Calculated properties

## Si4O5N2 on Si(001), Si dangling bond (backed by three Si, a model of the Pb1 centre) with added Cl near the interface, 1.1 Å into the Si from interface 2
HISS results
remark: one site in one model; the site was built around H, so may be tight; a lower structure may be missing; not checked against measurements
binding energy (positive if bound) relative to a free Cl atom (charge 0 before and after): 2.60 eV
binding energy (positive if bound) relative to a free Cl atom (Fermi level at the VBM of Si): 2.38 eV
binding energy (positive if bound) relative to a free Cl atom (Fermi level at mid-gap of Si): 2.60 eV
binding energy (positive if bound) relative to a free Cl atom (Fermi level at the CBM of Si): 2.60 eV

## V_O–Cl complex near the a-Al2O3/bixbyite In2O3(001) interface, depth in a-Al2O3 = 0.1 Å, relative to interface 1
DFT (r2SCAN) results
remark: one site in one model; includes a wider rearrangement of the stack; not checked against measurements
binding energy (positive if bound) relative to a free Cl atom (charge +1 before and after): 2.44 eV

## Cl-decorated O vacancy near the interface of amorphous HfO2 on amorphous In2O3, depth in a-HfO2 = 5.4 Å, relative to interface 1
DFT (r2SCAN) results
remark: one site in one model; not checked against measurements
binding energy (positive if bound) relative to a free Cl atom (charge +1 before and after): 4.95 eV

## an O vacancy with added Cl near the interface of amorphous SiO2 on amorphous InGaZnO4 (model 2), 2.3 Å into the amorphous InGaZnO4 from interface 1
HISS results
remark: one site in one model; the defect moves or rebonds away from this site; an unsure charge correction; a lower structure may be missing; not checked against measurements
binding energy (positive if bound) relative to a free Cl atom (Fermi level at the VBM of amorphous InGaZnO4): -1.56 eV
binding energy (positive if bound) relative to a free Cl atom (Fermi level at mid-gap of amorphous InGaZnO4): 0.22 eV
binding energy (positive if bound) relative to a free Cl atom (Fermi level at the CBM of amorphous InGaZnO4): 2.00 eV

## Si dangling bond (Si_3≡Si•) with added Cl near the HfO2/Si(001) interface, interface 2 (lower Si(001) face in contact with HfO2), 0.7 Å into the Si
DFT (r2SCAN) results
remark: one site in one model; the site was built around H, so may be tight; a lower structure may be missing; the passivant also bonds to other atoms; not checked against measurements
binding energy (positive if bound) relative to a free Cl atom (charge 0 before and after): 4.24 eV
binding energy (positive if bound) relative to a free Cl atom (Fermi level at the VBM of Si): 4.09 eV
binding energy (positive if bound) relative to a free Cl atom (Fermi level at mid-gap of Si): 3.71 eV
binding energy (positive if bound) relative to a free Cl atom (Fermi level at the CBM of Si): 3.34 eV

## Cl-decorated O vacancy near the interface of amorphous Al2O3 on amorphous InGaZnO4, depth in a-Al2O3 = 1.2 Å, relative to interface 1
HISS results
remark: one site in one model; includes a wider rearrangement of the stack; not checked against measurements
binding energy (positive if bound) relative to a free Cl atom (charge +1 before and after): 4.09 eV

## an O vacancy with added Cl near the interface of orthorhombic Hf0.5Zr0.5O2(100) on amorphous SiO2, 0.3 Å into the orthorhombic Hf0.5Zr0.5O2 from interface 1
DFT (r2SCAN) results
remark: one site in one model; includes a wider rearrangement of the stack; not checked against measurements
binding energy (positive if bound) relative to a free Cl atom (charge +2 before and after): 0.37 eV
binding energy (positive if bound) relative to a free Cl atom (charge +1 before and after): 3.99 eV
binding energy (positive if bound) relative to a free Cl atom (charge 0 before and after): 1.97 eV
binding energy (positive if bound) relative to a free Cl atom (charge -1 before and after): 3.06 eV
binding energy (positive if bound) relative to a free Cl atom (Fermi level at the VBM of orthorhombic Hf0.5Zr0.5O2): 0.37 eV
binding energy (positive if bound) relative to a free Cl atom (Fermi level at mid-gap of orthorhombic Hf0.5Zr0.5O2): 2.45 eV

## As dangling bond (backed by one As, one Ga and one In) with added Cl near the interface of Al2O3 on As-terminated In0.5Ga0.5As(001), d = 0.9 Å into In0.5Ga0.5As, interface 1: upper As-term. In0.5Ga0.5As(001)/Al2O3
HISS results
remark: one site in one model; the carrier is trapped on other atoms nearby; the site was built around H, so may be tight; a lower structure may be missing; a nearby site is lower; a lower state of another sort isn't counted; not checked against measurements
binding energy (positive if bound) relative to a free Cl atom (charge 0 before and after): 2.70 eV

## Si dangling bond (back-bonded to one Ge, one O and one Si) with added Cl near the interface between HfO2/SiO2 and Si0.75Ge0.25(001) strained to the Si lattice, d = 0.6 Å into Si0.75Ge0.25, measured from interface 1 (SiO2 on the upper (001) face of Si0.75Ge0.25)
hybrid DFT (HSE06) results
remark: one site in one model; the site was built around H, so may be tight; a lower structure may be missing; not checked against measurements
binding energy (positive if bound) relative to a free Cl atom (charge 0 before and after): 3.77 eV
binding energy (positive if bound) relative to a free Cl atom (Fermi level at the VBM of Si0.75Ge0.25): 3.50 eV
binding energy (positive if bound) relative to a free Cl atom (Fermi level at mid-gap of Si0.75Ge0.25): 3.77 eV
binding energy (positive if bound) relative to a free Cl atom (Fermi level at the CBM of Si0.75Ge0.25): 3.77 eV

## an O vacancy with added Cl near the interface of amorphous HfO2 on amorphous InGa3Zn2O8, 0.7 Å into the amorphous InGa3Zn2O8 from interface 1
HISS results
remark: one site in one model; includes a wider rearrangement of the stack; not checked against measurements
binding energy (positive if bound) relative to a free Cl atom (charge +1 before and after): 3.92 eV

## complex of a regular Si–Si bond and added Cl close to the Si(001)–SiO2 interface (structural model 2), 1.9 Å from interface 1 on the Si side
hybrid DFT (HSE06) results
remark: one site in one model; a lower state of another sort isn't counted; not checked against measurements
binding energy (positive if bound) relative to a free Cl atom (charge 0 before and after): 1.16 eV